At the DFT-r2SCAN level, an iridium interstitial in α-quartz SiO2 (total magnetization (μB): 0 for q = -1, 1 for q = -2, metastable minimum for q = -1) shows a mass-weighted atomic displacement between the relaxed -1 and -2 charge states of 4.53 amu^½ Å and a largest atomic displacement between the -1 and -2 charge states of 0.30 Å.
At the ωB97X-D3(BJ) (ωB97X-V for some structures) level, the bimolecular gas-phase addition step H2O + WOF4 → W(OH)2F4 shows an activation entropy at 298 K and 1 bar relative to the separated reactants on the singlet surface of -143.2 J/(mol K) and a zero-point energy correction to the activation enthalpy from separated reactants (singlet pathway) of -1.2 kJ/mol.
At the optB88-vdW//rev-vdW-DF2 level, the reaction Al(C2H5)2(Cp)* → Al(C2H5)(Cp)* + C2H5* on Al-terminated RuAl(100) (remark: this method puts whole depositions too far uphill) shows a reaction energy relative to isolated adsorbed species, without coadsorbate interactions of 0.09 eV.
According to r2SCAN+rVV10, a top In atom (originally bonded to 5 O) carrying 3 Cl (the surface has 3 H on its O atoms) on clean bixbyite In2O3(111) (in-plane supercell area: 1.78 nm2) (remark: a state may be metastable) has a Bader charge on In of 1.79 e, a net Bader charge of all ligands of -1.84 e, a Δz of the In atom (positive outward) of -0.04 Å, a bond length from the In atom to its nearest bonded surface atom of 2.02 Å and a no. of In-surface bonds left of 2.
At the ωB97X-D3(BJ) level, the TS of the protolysis NbCl5(g) + CH3CH(CH3)OH(g) → Nb(CH3CH(CH3)O)Cl4(g) + HCl(g) (along the singlet reaction coordinate) shows a d(H–Cl) of the forming bond of 1.45 Å and a H–Cl Mayer bond order (forming bond) of 0.64.
According to DFT-r2SCAN, a Ga atom (bonded to 4 O; 3.16 Å from the defect) at an O vacancy holding one H (charge +1; as H on metal; the missing O was bonded to 3 In and 1 Ga; nearest metals In at 1.9 Å, In at 2.1 Å, Ga at 2.4 Å, In at 2.4 Å and Ga at 3.3 Å) in amorphous InGaZnO4 (remark: not checked against measurements; a learned potential made the glass; includes a lasting rearrangement of the glass; without the cell's charged background, about 0.2 eV higher per unit of positive charge; with the core hole its sign may differ) has an initial-state Ga 1s binding energy relative to the average for gallium in the defect-free film of 0.15 eV and a Ga 1s binding energy shift in the initial-state approximation, relative to the same atom without the defect of 0.33 eV.
According to r2SCAN+rVV10, an unsupported (001) nanosheet comprising 6 cationic layers of m-ZrO2 (P21/c) (after adsorption of 2 NH3 per 27 Å² on each of the two surfaces) (remark: not checked against measurements) has a mean bond length of surface oxygen with 3 cation neighbours of 2.12 Å, an average Bader charge of 3-fold coordinated surface O of -1.32 e, a mean d(M–OH) for surface OH bonded to 2 cations of 2.16 Å and a Bader group charge averaged over surface OH species with 2-fold cation coordination of -0.72 e.
According to HSE06 on r2SCAN geometries, an H atom (neighbours Ga at 1.65 Å (which has 4 O), In at 2.04 Å (5 O); nearest O at 2.53 and 2.54 Å) at an O vacancy holding one H (charge 0; as H on metal; the missing O was bonded to 1 In and 3 Ga; nearest metals Ga at 1.9 Å, Ga at 2.1 Å, In at 2.3 Å, Ga at 2.3 Å and In at 3.5 Å) in a-In-Ga-O (cation ratio In:Ga = 1:5) (remark: a learned potential made the glass; it may ionize in a larger cell; this form is never the stable one in HSE06) has an atomic s spin population ρs in the PAW sphere of 0.012 electrons.
At the harmonic transition-state theory on rev-vdW-DF2 level, *HCN → *CH + *N over Co(0001) (remark: this method missed its lab check on barriers) shows a 200 °C forward rate constant, log10(k/s⁻¹) of 0.3, a 300 °C forward rate constant, log10(k/s⁻¹) of 2.5, a 400 °C forward rate constant, log10(k/s⁻¹) of 4.1, a log10 of the reverse reaction rate per site in s⁻¹ at unit coverages and 300 °C of 2.2 and a log10 of the reaction probability per incident gas molecule at 300 °C of 0.0.
According to DFT-HSE06, arsenic substituting for aluminum in AlN (charge +1, spin 1/2, about Cs symmetry, nucleus: N with 3 Al at 1.88 to 1.91 Å and 1 As at 2.04 Å, with the most spin) (remark: this charge is never the stable one) has a net p-electron spin within the atom's projector augmented-wave sphere of 0.171 electrons.
At the HSE06+rVV10 on r2SCAN+rVV10 geometries level, one Mn atom on a perfect, vacancy-free 1T-HfS2 ML sheet (freestanding) (remark: not checked against measurements) shows a through-sheet diffusion barrier from where the atom lands of 3.17 eV.
According to ωB97M-V/SMD//B3LYP-D4 with 12 explicit outer waters, the aqueous equilibrium [CdCl3(H2O)3]⁻ ⇌ [CdCl3(OH)(H2O)]²⁻ + H2O + H⁺ (remark: this method missed its lab check; the method's mean absolute error on like measurements is 1.6 log units) has an acid dissociation exponent at 25 °C of 10.9 and a ΔrG⦵(25 °C) of 62.3 kJ/mol.
At the transition-state theory on HSE06-D3(BJ)//r2SCAN+rVV10 level, the reaction N-H* + Zr(NMe2)4 → N-Zr(NMe2)3* + HNMe2 (first ligand exchange) on Si(100)-(2×1):NH2,H (1 NH2 + 1 H per dimer, all NH2 on one side of the row) (computational cell spanning 1.18 nm^2) (remark: r2SCAN+rVV10 missed its lab check on barriers) shows a common logarithm of the rate coefficient in s⁻¹ for reaction from the adsorbed state at T = 100 °C of 6.8, a common logarithm of the rate coefficient in s⁻¹ for reaction from the adsorbed state at T = 200 °C of 7.8, a common logarithm of the rate coefficient in s⁻¹ for reaction from the adsorbed state at T = 300 °C of 8.5 and a common logarithm of the rate coefficient in s⁻¹ for reaction from the adsorbed state at T = 400 °C of 8.9.
At the DFT-r2SCAN level, the zinc–carbon complex (Zn_{Al}–C_{Al}) in corundum (Al2O3) (C1-symmetric defect with net charge +2) shows a ⟨d(C–O)⟩ over 3 O neighbors of the defect C of 1.296 Å and a total spin moment m_spin of 2 μ_B.
According to ωB97X-D3(BJ), gaseous AlMe3(SMe2)⁻ (doublet, in loosely held pieces, anion of: (dimethyl sulfide)trimethylaluminium) has a vibrational zero-point energy of 4.791 eV.
At the HSE06 ΔSCF on r2SCAN+rVV10 geometries level, a surface Hf atom (bonded to 6 O, and to O of the adsorbate; 3.3 Å below the adsorbate-free surface's top heavy atom) beside intact adsorbed Si(OEt)4 on amorphous HfO2 with 6.7 OH per nm² (coverage 0.84 per nm²) (remark: its lab check passed, but had no case like this; one small patch, and a learned potential made the glass; a bond of the surface opens; less sure for a transition metal in a compound) shows a ΔBE(Hf 4f7/2) vs. the substrate peak of 0.50 eV.